DFT results

trigonal Ag$_2$ScAlO$_4$ [P$\bar{3}$m1], 1 + 1 superlattice
functional: SCAN
remark: doubtful
hole effective mass m$_h$* harmonically averaged over directions: 0.781 m0

orthorhombic ZnGeO$_3$ [Amm2]
functional: r2SCAN
lattice parameter along the a axis: 3.005 Å
unit cell dimension b: 5.567 Å
c lattice constant: 8.483 Å
density: 4.354 g cm⁻³
average nearest-neighbor distance ⟨d$_{NN}$⟩: 1.797 Å
minimum first-shell distance around Ge: 1.722 Å

KRhS2 [R-3m], on the lattice of AgRhS2
functional: LDA
N(E) within ~0.2 eV of E$_F$: 0.174 states/eV per atom
Fermi velocity averaged over the Fermi surface: 2.127 10⁵ m/s

tetragonal ZrMg$_2$Ga [I4/mmm]
functional: HSEsol
lowest optical-branch frequency at the BZ center (negative for an imaginary mode): 113.8 cm-1

Hf3Se5Te [R3]
functional: HSE06+D3
lattice parameter along the a axis: 6.528 Å
c lattice constant: 19.42 Å
density: 7.353 g cm⁻³
average nearest-neighbor distance ⟨d$_{NN}$⟩: 2.680 Å
mean Se–neighbor distance (3 nearest neighbors): 2.660 Å

delafossite LaCuO2 [R-3m], +1.2% biaxial strain in the (0001) plane
functional: rev-vdW-DF2
ΔE vs. the undeformed cell: 2.673 meV atom⁻¹
average in-plane normal stress (+ tensile, − compressive): 1.903 GPa

tetragonal Hf$_2$TiRh$_3$ [P4/mmm]
functional: PBEsol
N(E) within ~0.2 eV of E$_F$: 0.971 states/eV per atom
ab-plane unscreened plasma frequency: 5.297 eV
basal-plane resistivity scaling figure of merit (ρ$_{0λ}$): 7.535 10⁻¹⁶ Ω m²

tetragonal VRu$_2$Zn [P4/mmm], -1.5% uniaxial strain along [110]
functional: HSE06
volume per atom: 13 A^3/atom

Ga3BN2P2 [P-4m2], on the lattice of Al3BN2P2
functional: PBEsol
calculated lowest direct bandgap: 0.343 eV

monoclinic RuPSe [P2$_1$/c], +1.5% biaxial strain in the (001) plane
functional: r2SCAN
remark: without LO-TO splitting
highest-frequency Γ mode without LO–TO splitting: 365 cm-1

tetragonal LiAgSO$_4$ [I$\bar{4}$]
functional: r2SCAN
electron effective mass: 0.62 m0

LaYIr2Al [C2]
functional: PBEsol
remark: doubtful: a label or description may not fit the structure that was computed
lattice parameter along the a axis: 7.107 Å

rhombohedral Ga$_4$BAs$_5$ [R3m], -1% uniaxial strain along [11-20]
functional: MACE-MPA-0 (machine-learned potential)
ΔE vs. the undeformed cell: 0.651 meV atom⁻¹
longitudinal stress in uniaxial tension (+) or compression (−): -0.956 GPa

hexagonal Ni$_6$Ge$_2$Si [P$\bar{6}$]
functional: MACE-MPA-0 (machine-learned potential)
lowest optical-branch frequency at the BZ center (negative for an imaginary mode): 75.96 cm-1

BaCaGe4S10 [P1]
functional: SevenNet-l3i5 (machine-learned potential)
remark: without LO-TO splitting
highest-frequency Γ mode without LO–TO splitting: 400 cm-1

Pt3B [P6322]
functional: r2SCAN
volume per atom: 14 A^3/atom